Calculated properties

With rev-vdW-DF2, we obtain for bilayer MoSe2 (0° twist, halfway between AbA BcB and AbA CaC) (P = 4 GPa along the layer normal, ABC notation starting at the bottom, uppercase for anion sites) (remark: not checked against measurements; sensitive to the choice of valence shells) a H − H(AbA BcB) of 43.53 meV per unit cell and a distance from the top atomic plane of the lower layer to the bottom atomic plane of the upper layer of 2.923 Å.
Calculations on bilayer WS2 (0° twist, halfway between AbA BcB and AbA CaC) (P = 1 GPa along the layer normal, ABC notation starting at the bottom, uppercase for anion sites) with rev-vdW-DF2 (remark: not checked against measurements; sensitive to the choice of valence shells) yield a H − H(AbA BcB) of 21.31 meV per unit cell and a distance from the top atomic plane of the lower layer to the bottom atomic plane of the upper layer of 3.048 Å.
Calculations on a parallel bilayer of H-MoTe2 in AbA AbA stacking (P = 2 GPa along the layer normal, ABC notation starting at the bottom, uppercase for anion sites) with r2SCAN+rVV10 (remark: not checked against measurements) yield a H − H(AbA BcB) of 173.34 meV per unit cell and a distance from the top atomic plane of the lower layer to the bottom atomic plane of the upper layer of 3.954 Å.